Calculated properties

B–O bond scission of BO* to B* + O* over Mo(110); optB88-vdW//rev-vdW-DF2 (remark: the same calculation in rev-vdW-DF2 missed its lab check); activation barrier from the adsorbed reactant 1.08 eV
elementary step cyclo[CH(O)CH2CH2CHCHCH]* → 1,3-CHD* + O* over Ru(10-15), chd: 1,3-cyclohexadiene; r2SCAN+rVV10//rev-vdW-DF2 (remark: the same calculation in rev-vdW-DF2 missed its lab check); activation barrier from the adsorbed reactant 0.39 eV
the reaction CH3NC(CH3)(O)NCH3* → Me-amd* + O* on Rh(111), Me-amd: N,N'-dimethylacetamidinate; RPBE//rev-vdW-DF2; activation barrier from the adsorbed reactant 0.50 eV